crystal; system; method; remark; result
Ta_Mo defect at a depth of 4.6 Å in Mo/Si-terminated tetragonal MoSi2(110); -; BEEF-vdW on rescaled rev-vdW-DF2 geometries; the same calculation in rev-vdW-DF2 missed its lab check on pure metals; reaction energy ΔE for host + Ta(s) → Ta-substituted host + Mo(s) 0.47 eV
Ru(10-10) slab with a single F-for-Ru substitution at 3.0 Å depth; -; r2SCAN+rVV10 on rescaled rev-vdW-DF2 geometries; the same calculation in rev-vdW-DF2 missed its lab check on pure metals; "E_f(F_Ru) vs. HF(g) − 0.5 H2(g) and solid Ru 4.38 eV; segregation energy E_seg with respect to the same type of site at a depth of 4.6 Å (negative if this site is favoured) 0.00 eV"
Rh(111) slab with a single Hf-for-Rh substitution at 2.2 Å depth; -; rev-vdW-DF2; this method missed its lab check on pure metals; "reaction energy ΔE for host + Hf(s) → Hf-substituted host + Rh(s) -2.98 eV; segregation energy E_seg with respect to the same type of site at a depth of 4.3 Å (negative if this site is favoured) -0.56 eV"
substitutional C on one Si site 4.4 Å below the Si-terminated C54-TiSi2(111) surface; carbon atom shifts off its nominal site on relaxing, crystal axes a < b < c; BEEF-vdW on rescaled rev-vdW-DF2 geometries; "the same calculation in rev-vdW-DF2 missed its lab check on pure metals; the clean surface is partly reconstructed"; formation energy of substitutional C at the Si site with respect to CH4(g) − 2 H2(g) and Si(s) 4.00 eV